Calculations on monoclinic Mn2Fe intermetallic [Cm] with r²SCAN yield a shortest Fe–Fe bond length of 2.42 Å, a nearest-neighbour Mn–Fe distance of 2.52 Å and a shortest Mn–Mn bond length of 2.53 Å.

With r²SCAN, we obtain for Sc5Si2Te [I4/mcm] a local magnetic moment on Si of -0.04 Bohr magnetons.

With r2SCAN+rVV10, we obtain for monoclinic Y4GeBi2Se [P2/m] an electron occupation of the 4d subshell per yttrium atom of 2.0, an electron occupation of the 4s subshell per germanium atom of 1.4, an occupied Ge 4s band center relative to the Fermi level of -8.00 eV, an electron occupation of the 4p subshell per germanium atom of 3.3, an occupied Ge 4p band center relative to the Fermi level of -1.58 eV and an electron occupation of the 6s subshell per bismuth atom of 1.6.

With r2SCAN+rVV10, we obtain for monoclinic barium phosphide BaP5 [P2_1/m] a Ba 5d partial density of states at the Fermi level per eV per Ba atom of 0.18 and a P 3p partial density of states at the Fermi level per eV per P atom of 0.33.

With r2SCAN+rVV10, we obtain for rhombohedral potassium erbium indium bromide KErIn2Br6 [R3] an enthalpy of formation of -1.5 eV/atom.

Calculations on La3AmO7 [Cmcm] with r²SCAN yield a DOS effective mass m_d* of the conduction band of 8.8 m_e, an electron effective density of states (Nc) at 300 K of 6.6e+20 cm^-3, an energy separation to the next conduction band of the same spin of 0.07 eV, an E_CBM(opposite spin) − E_CBM of 1.78 eV, an effective mass of holes of 3.8 m_e and an effective hole mass for density of states calculations of 2.2 m_e.

Calculations on orthorhombic CaCl2 [Pnnm] with r2SCAN + spin-orbit coupling yield an energy separation of the spin-split valence bands of 0.00 meV, a coefficient α of the SOC-induced valence-band spin splitting of 0.00 eV Å, a conduction-band spin splitting of 0.00 meV and a conduction-band spin-splitting coefficient α of 0.00 eV Å.

Calculations on Sc6AuIn5 [Cmmm] with r²SCAN yield a bulk modulus K of 77 GPa.

With r²SCAN, we obtain for MgSeO3·2H2O [P21/c] a K/μ of 1.81, a speed of longitudinal sound waves of 5.43 km s⁻¹, a shear wave velocity of 3.06 km s⁻¹, an average sound velocity of 3.41 km s⁻¹, a Debye temp. of 476 K and a κ_L,min of 1.4 W/m-K.

Calculations on monoclinic Nb4FeRu5 intermetallic [C2/m] with r²SCAN yield a volume of 15 Å^3/atom.

Calculations on rhombohedral Ba3Mo2O6N2 [R-3m] with r²SCAN yield a band-gap shift per unit pressure of 4.0 meV/GPa, a computed band-gap deformation potential dE_g/d ln V of -0.29 eV, a computed a_V (lowest direct gap) of 0.13 eV and an inverse volume compressibility of 72.9 GPa.

With r²SCAN, we obtain for La3In4Ge [I4/mcm] an ω_p of 2.22 eV, a √⟨v_F²⟩ of 2.70 ×10⁵ m/s, a ρλ of 30.8 ×10⁻¹⁶ Ω m², an ω_p,min of 2.21 eV, a maximum plasma frequency of 2.24 eV and a best-axis ρλ of 29.4 ×10⁻¹⁶ Ω m².

Calculations on Ca2La3Si3O13 [P63/m] with r²SCAN yield a total magnetic moment per atom of 0.0 μ_B/atom.

Calculations on KVBr3 [P63/mmc] with r2SCAN+U+rVV10 yield a nearest-neighbour V–Br distance of 2.63 Å and a nearest-neighbour K–Br distance of 3.66 Å.

Calculations on monoclinic zirconium titanium selenide Zr2TiSe6 [C2/m] with r2SCAN+rVV10 yield an electron m* (∥ b) of 0.38 m_e, a m_e* (21° from [101]) of 0.80 m_e and a m_e* (5° from [10−1]) of 1.7 m_e.

With r²SCAN, we obtain for tetragonal LaMoPO [P4/nmm] a wavelength of the reflectance dip of 450 nm and a dip reflectance of 37 %.

Calculations on tetragonal Ca2Au7Zn intermetallic [P-4m2] with r²SCAN yield a modulus of rigidity (G) of 9.7 GPa, a modulus of elasticity of 28.1 GPa, a Poisson ratio (ν) of 0.45, a calculated density of 12.2 g cm⁻³, an inverse volume compressibility of 90.6 GPa and an A^U of 9.1.

Calculations on monoclinic TlPbPS4 [P2_1/m] with r2SCAN+rVV10 yield a ⟨V_Bader⟩(Tl) of 30.0 Å³, a ⟨V_Bader⟩(Pb) of 23.4 Å³, a ⟨V_Bader⟩(P) of 9.8 Å³ and a ⟨V_Bader⟩(S) of 27.9 Å³.

With r²SCAN, we obtain for tetragonal RhPtZnAl intermetallic [P4mm] a nearest-neighbour Rh–Al distance of 2.56 Å, a nearest-neighbour Rh–Zn distance of 2.61 Å and a nearest-neighbour Pt–Al distance of 2.62 Å.

Calculations on LiBa2Cu3Sb4 [P-4m2] with r²SCAN yield a volume of 24 Å^3/atom.

Calculations on monoclinic Ni4ZnAl intermetallic [C2/m] with r²SCAN yield a stiffness coefficient c11 of 320 GPa, a stiffness coefficient c12 of 106 GPa, a stiffness coefficient c13 of 145 GPa, a stiffness coefficient c22 of 302 GPa, a stiffness coefficient c23 of 147 GPa and a stiffness coefficient c33 of 272 GPa.

With r2SCAN+U, we obtain for trigonal cerium nickel plutonium oxide CeNiPuO6 [P-31c] a volume of 13 Å^3/atom.

Calculations on monoclinic ordered Cs1.5K0.5ReO4 [C2/m] with HSE06 yield a computed lowest direct bandgap of 2.24 eV.

Calculations on Pa3Cu2Si4 [C2/m] with r²SCAN yield a total magnetic moment per atom of 0.2 μ_B/atom.